Calculated properties

According to r2SCAN+rVV10, Hf0.59Zr0.41OxNy glass (N/(N+O) = 0.39) (remark: a learned potential made the glass) has a volumetric mass density of 8.080 g/cm3, a Young's modulus (Y) of 157.822 GPa, a cation coordination number (mean) of 6.018, a bond length averaged over all bonds of 2.143 Å and an energy of formation from the elements of -2.871 eV/atom.

According to r2SCAN+rVV10, Hf0.58Zr0.42OxNy glass (N/(N+O) = 0.35) (remark: a learned potential made the glass) has a volumetric mass density of 8.156 g/cm3, a Young's modulus (Y) of 158.430 GPa, a cation coordination number (mean) of 6.126, a bond length averaged over all bonds of 2.139 Å and an energy of formation from the elements of -2.961 eV/atom.

At the r2SCAN+rVV10 level, La0.6Ga0.4O1.5 glass (remark: a learned potential made the glass) shows a density d of 5.89 g/cm3.

According to r2SCAN, amorphous Co50Fe39B11 (remark: a learned potential made the glass) has a volumetric mass density of 8.078 g/cm3, a mean coordination number of 12.45, a bond length averaged over all bonds of 2.488 Å and an energy of formation from the elements of 0.039 eV/atom.

At the r2SCAN+rVV10 level, amorphous Si70B25Zr5 oxynitride with 55% N (remark: a learned potential made the glass) shows a volumetric mass density of 2.803 g/cm3, a Young's modulus (Y) of 151.762 GPa, a cation coordination number (mean) of 3.836, a bond length averaged over all bonds of 1.677 Å and an energy of formation from the elements of -1.799 eV/atom.

According to r2SCAN+rVV10, Al2O3/Y2O3-doped HfO2 glass (15.4 mol% Al2O3 and 3 mol% Y2O3) (remark: a learned potential made the glass) has a volumetric mass density of 7.963 g/cm3, a Young's modulus (Y) of 154.893 GPa, a cation coordination number (mean) of 5.952, a bond length averaged over all bonds of 2.055 Å and an energy of formation from the elements of -3.624 eV/atom.

At the r2SCAN level, amorphous Zr57Cu43 (remark: a learned potential made the glass) shows a volumetric mass density of 7.221 g/cm3, a mean coordination number of 12.133, a bond length averaged over all bonds of 2.954 Å and an energy of formation from the elements of -0.029 eV/atom.

At the r2SCAN+rVV10 level, amorphous Ti62Si20Zn18 oxide (remark: a learned potential made the glass) shows a volumetric mass density of 3.828 g/cm3, a Young's modulus (Y) of 103.865 GPa, a cation coordination number (mean) of 5.042, a bond length averaged over all bonds of 1.897 Å and an energy of formation from the elements of -2.989 eV/atom.

According to r2SCAN+rVV10, Te63Sb19Si18 glass (remark: a learned potential made the glass) has a density d of 5.11 g/cm3.

According to r2SCAN+rVV10, Zr0.63Si0.22Hf0.15OxNy glass (N/(N+O) = 0.11) (remark: a learned potential made the glass) has a volumetric mass density of 5.458 g/cm3, a Young's modulus (Y) of 119.794 GPa, a cation coordination number (mean) of 5.751, a bond length averaged over all bonds of 2.062 Å and an energy of formation from the elements of -3.263 eV/atom.

At the r2SCAN level, Fe69B31 glass (remark: a learned potential made the glass) shows a volumetric mass density of 7.117 g/cm3, a mean coordination number of 11.84, a bond length averaged over all bonds of 2.399 Å and an energy of formation from the elements of -0.022 eV/atom.

According to r2SCAN+rVV10, amorphous Ge21Se40Te39 (remark: a learned potential made the glass) has a volumetric mass density of 4.875 g/cm3, a Young's modulus (Y) of 16.729 GPa, a mean coordination number of 2.463, a bond length averaged over all bonds of 2.528 Å and an energy of formation from the elements of -0.060 eV/atom.

According to r2SCAN+rVV10, In0.61Ga0.29Sn0.1O1.55 glass (remark: a learned potential made the glass) has a volumetric mass density of 6.413 g/cm3, a Young's modulus (Y) of 111.151 GPa, a cation coordination number (mean) of 5.343, a bond length averaged over all bonds of 2.081 Å and an energy of formation from the elements of -1.838 eV/atom.

At the r2SCAN+rVV10 level, ZrO2/Al2O3-doped SiO2 glass (15.7 mol% ZrO2 and 4.7 mol% Al2O3) (remark: a learned potential made the glass; the cells have voids) shows a density d of 2.66 g/cm3.

According to r2SCAN+rVV10, Hf0.79Y0.21OxNy glass (N/(N+O) = 0.44) (remark: a learned potential made the glass) has a volumetric mass density of 8.806 g/cm3, a Young's modulus (Y) of 149.083 GPa, a cation coordination number (mean) of 5.794, a bond length averaged over all bonds of 2.168 Å and an energy of formation from the elements of -2.816 eV/atom.

According to r2SCAN+rVV10, Si0.72Y0.28OxNy glass (N/(N+O) = 0.52) (remark: a learned potential made the glass) has a density d of 3.64 g/cm3.